Calculated properties

At the MACE-MPA-0 (machine-learned potential) level, Nb3Mo3Co7 [R3m] shows a formation energy from the elements of -0.13 eV/atom.
According to SevenNet-0 (machine-learned potential), TaSiC2 [P3m1, No. 156] (P3m1 chemical order, 12% hetero-pairs) has a formation energy from the elements of -0.17 eV/atom.
At the r²SCAN+D3(BJ) level, Mg2SbSe2 [P6_3/mmc, No. 194] shows a formation energy from the elements of -0.54 eV/atom.
According to SevenNet-l3i5+D3(BJ) (machine-learned potential), titanium orthosilicate [R-3m, No. 166] has a formation energy from the elements of -2.78 eV/atom.